Calculated properties

compound; symmetry; theory; remark; ΔH_mix relative to InSb (F-43m) and InBi (F-43m) [meV per atom]
indium bismuth antimonide (In2BiSb); P-4m2, no. 115; SCAN; doubtful: it includes the strain energy of another functional's geometry; 5.040
indium bismuth antimonide (In4BiSb3); P-43m, no. 215; hybrid DFT (HSE06); doubtful: it includes the strain energy of another functional's geometry; 3.862